Calculated properties

perovskite rubidium copper trifluoride [I4/mcm], at 300 K | r²SCAN | lattice thermal conductivity (a): 1.8 W/(m K) | lattice thermal conductivity (b): 1.8 W/(m K) | lattice thermal conductivity (c): 3.5 W/(m K)
orthorhombic InSiP3 [Pnma], at 300 K | r²SCAN | lattice thermal conductivity: 3.9 W/(m K) | isotopically pure lattice thermal conductivity: 3.9 W/(m K) | lattice thermal conductivity in 100 nm grains: 2.5 W/(m K) | lattice thermal diffusivity: 2.3 mm²/s | isochoric heat capacity: 1.72 MJ/(m³ K) | heat capacity weighted anharmonic linewidth percent of frequency: 1.5